hybrid DFT (HSE06) predicts that MgNbBr6 in P-31c has a calculated E<sub>g</sub>^dir of 1.32 eV. hybrid DFT (HSE06) gives Na<sub>4</sub>Sr<sub>2</sub>SiAs<sub>4</sub> in Cc, monoclinic a calculated E<sub>g</sub>^dir of 1.26 eV, a calculated fundamental gap including spin–orbit effects of 1.21 eV, a mass density of 3.37 g/cm3 and an energy above the convex hull of competing phases of -13 meV atom⁻¹. hybrid DFT (HSE06) gives CdGe<sub>2</sub>O<sub>5</sub> in P-1, triclinic a calculated E<sub>g</sub>^dir of 3.76 eV, a mass density of 6.19 g/cm3 and an energy above the convex hull of competing phases of 12 meV atom⁻¹. hybrid DFT (HSE06) gives Ba2Cu3VS6 in C2/c a calculated E<sub>g</sub>^dir of 1.78 eV, a mass density of 4.41 g/cm3 and an energy above the convex hull of competing phases of 39 meV atom⁻¹.